First-principles data

formula & symmetry & system & functional & result \\
\hline
Ta-Fe-Co compound Ta$_2$Fe$_3$Co & - & (10$\bar{1}$0)-oriented film, thickness ≈ 12 Å, indices referred to the ordered cell & DFT (PBEsol) & a 4.685 Å; b lattice parameter 7.809 Å; mean nearest-neighbor separation 2.435 Å; vertical height h between the lowest and highest atoms 10.88 Å \\
potassium thallium selenide (KTlSe$_3$) & No. 36 & (1 1 0) face, slab thickness = 12.0 Å & hybrid DFT (HSE06) & CBM depth below vacuum 3.48 eV \\
copper germanide (Cu$_3$Ge) & No. 194 & (10$\bar{1}$1) face, slab thickness = 12.2 Å & hybrid DFT (HSE06) & theoretical band gap 0.00 eV \\
Ge2Si7C & R3m & (11-20) surface, 7.5 Å film & vdW-DF & electronic DOS in a window of about ±0.2 eV centered on the Fermi energy 0.305 states/eV per atom \\